compound, space group, functional, result
CrFeO3, Pna21, Boltzmann equation in the hybrid HSE06, wave-like tunneling fraction of κ_L at 300 K from the Boltzmann transport equation with HSE06 4.41 %; average phonon broadening relative to mode frequency at 300 K from the BTE with the HSE06 hybrid functional 0.88 %
rutile GeO2, P42/mnm, "strained cells' levels (r2SCAN, without spin-orbit coupling)", CBM deformation potential E_def 13.7 eV
BiMg3N, P63/mmc, r2SCAN, mass density 5.72 g cm⁻³; energy relative to the most stable decomposition products -12 meV atom⁻¹; cohesive energy of the solid 3.08 eV atom⁻¹
SnTiZn2N4, Pmn21, r2SCAN+rVV10, magnetic moment per atom 0.00 μB per atom